First-principles data

2H-MoS2 in P63/mmc, C on S's site next to a vacancy of S
functional: HSE06
ε(0/−1) − Ev: 0.82 eV
Ec − ε(0/−1): 0.61 eV
ε(−1/−2) − Ev: 1.30 eV
Ec − ε(−1/−2): 0.14 eV

Sr2BiScO6 in P21/c, No. 14, Li_Sr defect, at the defect's most favorable μ limit
functional: r2SCAN with HSE06 band edges
remark: further charges may be stable
ΔHf (EF = E_VBM + Eg/2): 1.82 eV

Zr5CuSn3 in P63/mcm, (10-10) surface, ending in Sn over Zr
functional: r2SCAN
vacuum work function: 4.32 eV

RbTiO(PO4) in Pna21, No. 33, Rb_i defect
functional: r2SCAN with HSE06 band edges
remark: further charges may be stable
number of unpaired spins in charge state +1: 0.00
number of unpaired spins in charge state 0: 1

Lu6Ge4O17(10-2) surface in P2/c, No. 13, O-terminated, with a half layer of O and Lu beneath, from the bulk band edges
functional: HSE06
valence band maximum below the vacuum level: 7.81 eV

MgGaMoO4(110) surface in Imma, No. 74, terminated by a half layer of Ga, with MgMoO4 beneath, from the bulk band edges
functional: r2SCAN+U
conduction band minimum below the vacuum level: 2.73 eV

Ba3(BO3)As in P63/mmc, No. 194, Vac_Ba defect, 4f position, fractional coordinates 1/3, 2/3, 0.6, growth conditions that best promote this defect
functional: r2SCAN with HSE06 band edges
remark: further charges may be stable
ΔHf (EF = E_VBM + Eg/2): 0.58 eV

SrMg2Pd(010) surface in Cmcm, No. 63, Sr-terminated, with 2 Mg beneath
functional: r2SCAN
surface formation energy: 0.61 J/m2

Ba2Si in Pnma, No. 62, P_Si defect, at the defect's most favorable μ limit
functional: r2SCAN with HSE06 band edges
remark: further charges may be stable
defect formation energy ΔHD,q (q = +1, EF = EV): -0.20 eV
defect formation energy ΔHD,q (q = 0, EF = EV): 0.10 eV

RuAsTe in P21/c, As vacancy, in the growth that favours it most
functional: r2SCAN with HSE06 band edges
remark: further charges may be stable
defect formation energy ΔHD,q (q = +2, EF = EV): 2.70 eV
defect formation energy ΔHD,q (q = +1, EF = EV): 2.46 eV
defect formation energy ΔHD,q (q = 0, EF = EV): 2.85 eV
defect formation energy ΔHD,q (q = -1, EF = EV): 3.60 eV

Al2BiAs in I-42d, (110) surface, ending in Al over BiAs
functional: r2SCAN+rVV10
calculated surface gap: 0.83 eV

Y2Ni3RhGa4 in P-4m2, (001) surface, ending in Y over Ni
functional: r2SCAN
vacuum work function: 2.69 eV